Simulation summary

| Crystal | Case | Functional | Remark | Result |
|---|---|---|---|---|
| amorphous In-Ga-Zn oxide (In:Ga:Zn = 1:4:1) | O atom (bonded to 2 In and 2 Ga; to 1 In and 2 Ga without the defect; 3.30 Å from the defect) at an O vacancy (charge 0; the missing O was bonded to 1 In and 2 Ga; nearest metals Ga at 1.8 Å, In at 1.8 Å, Ga at 2.6 Å, Ga at 3.3 Å and Ga at 3.3 Å) | r2SCAN meta-GGA | such values missed their lab check; a learned potential made the glass | ¹⁷O quadrupole coupling constant (C_Q) 2.95 MHz; quadrupolar asymmetry 0.39 |
| amorphous In-Ga oxide (In:Ga = 3:1) | O atom (bonded to 4 In; 2.86 Å from the defect) at an O vacancy (charge 0; the missing O was bonded to 3 In and 1 Ga; nearest metals In at 1.5 Å, In at 2.4 Å, Ga at 2.5 Å, In at 2.6 Å and In at 2.8 Å) | r2SCAN meta-GGA | such values missed their lab check; a learned potential made the glass; it may ionize in a larger cell; includes a lasting rearrangement of the glass | ¹⁷O quadrupole coupling constant (C_Q) 3.04 MHz; quadrupolar asymmetry 0.26 |
| amorphous indium zinc oxide with an atomic In:Zn ratio of 5:1 | O atom (bonded to 3 In and 1 Zn; 2.63 Å from the defect) at an O vacancy with one H 3.4 Å away (charge -1; as H on metal; the missing O was bonded to 3 In and 1 Zn; the metals nearest to the vacant site are In at 1.7 Å, In at 2.0 Å, In at 2.4 Å, In at 2.5 Å and Zn at 3.7 Å) | HSE06 on r2SCAN geometries | such values missed their lab check; a learned potential made the glass; the structure isn't a minimum in HSE06; it may ionize in a larger cell; metals trap two of the electrons, and in HSE06 such forms are almost never as stable as charge +1 | ¹⁷O quadrupole coupling constant (C_Q) 2.96 MHz |
| amorphous indium gallium oxide with an atomic In:Ga ratio of 1:2 | O atom (bonded to 2 In and 2 Ga; 3.96 Å from the defect) at an O vacancy holding one H (charge -1; as H on metal; the missing O was bonded to 1 In and 2 Ga; nearest metals Ga at 1.6 Å, In at 1.7 Å, Ga at 2.1 Å, Ga at 3.2 Å and Ga at 3.8 Å) | LAK on r2SCAN geometries | such values missed their lab check; a learned potential made the glass; metals trap two of the electrons, and in HSE06 such forms are almost never as stable as charge +1 | ¹⁷O quadrupole coupling constant (C_Q) -3.76 MHz |
| amorphous In-Ga-Zn-O (In:Ga:Zn = 10:1:1) | O atom (bonded to 2 In and 1 Zn; 2.63 Å from the defect) at interstitial H (charge +1; as a hydroxyl; nearest metals In at 2.7 Å, In at 2.7 Å, In at 2.9 Å, Zn at 3.1 Å and In at 3.1 Å) | LAK on r2SCAN geometries | such values missed their lab check; a learned potential made the glass | ¹⁷O quadrupole coupling constant (C_Q) 3.57 MHz |
| amorphous In-Ga oxide (In:Ga = 2:1) | O atom (bonded to 3 In and 1 Ga at 1.94 to 2.31 Å), defect-free, quenched sample 8 | r2SCAN meta-GGA | such values missed their lab check; a learned potential made the glass | ¹⁷O quadrupole coupling constant (C_Q) 2.76 MHz; quadrupolar asymmetry 0.41 |
| amorphous Ga-Zn oxide (Ga:Zn = 1:2) | O atom (bonded to 4 Zn at 1.90 to 2.03 Å), defect-free, quenched sample 4 | r2SCAN meta-GGA | such values missed their lab check; a learned potential made the glass; the sign means little, as η is near 1 | ¹⁷O quadrupole coupling constant (C_Q) -2.21 MHz; quadrupolar asymmetry 0.90 |
| amorphous Ga-Zn oxide (Ga:Zn = 2:1) | O atom (bonded to 2 Ga and 1 Zn; 3.01 Å from the defect) (the higher in coupling of 2 such) at an O vacancy holding one H (charge +1; as H on metal; the missing O was bonded to 2 Ga and 1 Zn; nearest metals Ga at 1.7 Å, Zn at 3.0 Å, Ga at 3.0 Å, Ga at 3.2 Å and Ga at 3.5 Å) | HSE06 on r2SCAN geometries | such values missed their lab check; a learned potential made the glass; includes a lasting rearrangement of the glass | ¹⁷O quadrupole coupling constant (C_Q) 5.44 MHz |
| amorphous indium gallium oxide with an atomic In:Ga ratio of 1:5 | O atom (bonded to 1 In and 3 Ga at 1.87 to 2.29 Å), defect-free, quenched sample 8 | HSE06 on r2SCAN geometries | such values missed their lab check; a learned potential made the glass | ¹⁷O quadrupole coupling constant (C_Q) -3.39 MHz |
| amorphous gallium zinc oxide with an atomic Ga:Zn ratio of 1:1 | O atom (bonded to 3 Ga at 1.85 to 1.92 Å), defect-free, quenched sample 6 | r2SCAN meta-GGA | such values missed their lab check; a learned potential made the glass | ¹⁷O quadrupole coupling constant (C_Q) 5.72 MHz; quadrupolar asymmetry 0.24 |
| amorphous Ga-Zn oxide (Ga:Zn = 1:5) | O atom (bonded to 1 Ga and 2 Zn; 2.88 Å from the defect) at an O vacancy holding two H (charge +2; as one H on metal and a hydroxyl; the missing O was bonded to 1 Ga and 3 Zn; nearest metals Ga at 1.7 Å, Zn at 2.1 Å, Zn at 2.1 Å, Zn at 2.3 Å and Zn at 3.4 Å) | r2SCAN meta-GGA | such values missed their lab check; a learned potential made the glass | ¹⁷O quadrupole coupling constant (C_Q) 3.70 MHz; quadrupolar asymmetry 0.03 |
| amorphous In-Ga-Zn-O (In:Ga:Zn = 5:1:6) | O atom (bonded to 1 In and 3 Zn; 3.78 Å from the defect) at an O vacancy holding one H (charge +1; as H on metal; the missing O was bonded to 2 In and 2 Zn; nearest metals Zn at 1.7 Å, In at 2.0 Å, In at 2.6 Å, Zn at 2.8 Å and Zn at 3.0 Å) | r2SCAN meta-GGA | such values missed their lab check; a learned potential made the glass | ¹⁷O quadrupole coupling constant (C_Q) -1.46 MHz; quadrupolar asymmetry 0.39 |
| amorphous In-Ga-Zn-O (In:Ga:Zn = 2:3:1) | O atom (bonded to 3 Ga; 2.53 Å from the defect) at an O vacancy (charge +2; the missing O was bonded to 2 In, 1 Ga and 1 Zn; nearest metals In at 2.1 Å, Ga at 2.2 Å, In at 2.3 Å, Zn at 2.6 Å and In at 3.2 Å) | r2SCAN meta-GGA | such values missed their lab check; a learned potential made the glass | ¹⁷O quadrupole coupling constant (C_Q) 4.59 MHz; quadrupolar asymmetry 0.34 |
| amorphous In-Ga-Zn-O (In:Ga:Zn = 3:2:1) | O atom (bonded to 1 In and 2 Ga at 1.86 to 2.24 Å), defect-free, quenched sample 5 | HSE06 on r2SCAN geometries | such values missed their lab check; a learned potential made the glass | ¹⁷O quadrupole coupling constant (C_Q) 5.54 MHz |
| amorphous indium zinc oxide with an atomic In:Zn ratio of 2:1 | O atom (bonded to 3 In; 3.39 Å from the defect) at an O vacancy holding two H (charge +2; as one H on metal and a hydroxyl; the missing O was bonded to 4 In; nearest metals In at 1.9 Å, In at 2.4 Å, In at 2.5 Å, In at 2.9 Å and Zn at 3.5 Å) | LAK on r2SCAN geometries | such values missed their lab check; a learned potential made the glass | ¹⁷O quadrupole coupling constant (C_Q) 4.98 MHz |
| amorphous In-Ga-Zn oxide (In:Ga:Zn = 1:2:1) | O atom (bonded to 1 Ga and 3 Zn; 3.68 Å from the defect) at an O vacancy (charge +2; the missing O was bonded to 1 In, 2 Ga and 1 Zn; nearest metals In at 2.2 Å, Ga at 2.3 Å, Ga at 2.3 Å, Zn at 2.4 Å and Ga at 3.2 Å) | LAK on r2SCAN geometries | such values missed their lab check; a learned potential made the glass; includes a lasting rearrangement of the glass | ¹⁷O quadrupole coupling constant (C_Q) -3.23 MHz |
| amorphous In-Ga-Zn oxide (In:Ga:Zn = 2:1:3) | O atom (bonded to 1 In and 3 Zn; 2.54 Å from the defect) at an O vacancy holding one H (charge +1; as H on metal; the missing O was bonded to 2 In and 2 Zn; nearest metals Zn at 1.8 Å, In at 2.0 Å, In at 2.5 Å, Zn at 2.7 Å and In at 3.5 Å) | r2SCAN meta-GGA | such values missed their lab check; a learned potential made the glass | ¹⁷O quadrupole coupling constant (C_Q) 1.38 MHz; quadrupolar asymmetry 0.86 |